Relaxed structures from a DFT study of Ni on Mg's site in MgZn7Se8 (F-43m)

They can include metastable forms and reference structures, such as a clean host or a free molecule. Learned potentials proposed many of the starting structures, and made any amorphous part.

A periodic cell (Mg3NiSe32Zn28, charge -2), relaxed in DD-RSH-CAM:
64
Lattice="0 11.4043 0 -11.4043 0 0 0 0 11.4043" pbc="T T T"
Zn -8.618 2.788 0.061
Zn -2.771 8.636 0.053
Se -10.06 1.346 1.335
Se -1.324 10.081 1.324
Se -4.256 1.435 1.416
Se -7.148 4.257 1.44
Se -1.417 4.274 1.416
Se -9.971 7.151 1.416
Se -4.235 7.171 1.436
Se -7.133 9.99 1.416
Zn -8.615 0.069 2.776
Zn -11.337 2.791 2.775
Zn -5.693 2.849 2.834
Zn -8.558 5.712 2.834
Zn -2.833 5.709 2.833
Zn -5.697 8.573 2.833
Zn -0.053 8.636 2.77
Zn -2.77 11.353 2.77
Se -7.152 1.456 4.241
Se -9.95 4.254 4.24
Se -1.436 7.172 4.234
Se -4.234 9.97 4.234
Se -1.416 1.434 4.255
Se -4.268 4.286 4.268
Se -7.12 7.138 4.268
Se -9.972 9.99 4.255
Zn -11.399 0.008 5.695
Mg -5.693 0.006 5.692
Zn -8.564 2.843 5.704
Zn -2.834 2.848 5.694
Mg -11.4 5.713 5.692
Zn -5.698 5.708 5.698
Zn -8.558 8.572 5.694
Zn -2.833 8.573 5.696
Se -9.977 1.429 7.138
Se -7.123 4.283 7.123
Se -1.44 4.257 7.149
Se -4.268 7.138 7.119
Se -7.149 9.966 7.148
Se -1.417 9.99 7.132
Se -4.241 1.456 7.152
Se -9.951 7.165 7.152
Zn -2.776 0.069 8.615
Zn -5.705 2.843 8.563
Zn -0.06 2.787 8.619
Zn -8.564 5.702 8.563
Zn -2.834 5.712 8.557
Zn -11.338 8.63 8.615
Zn -5.694 8.572 8.557
Zn -8.618 11.345 8.618
Se -4.241 4.254 9.95
Se -7.152 7.165 9.95
Se -7.138 1.429 9.977
Se -9.977 4.268 9.977
Se -1.416 7.15 9.971
Se -4.256 9.99 9.971
Se -1.335 1.346 10.06
Se -10.059 10.071 10.059
Zn -2.776 2.791 11.337
Zn -8.615 8.63 11.337
Ni -11.402 0.003 11.401
Zn -5.695 0.008 11.398
Zn -11.399 5.712 11.399
Mg -5.693 5.713 11.399
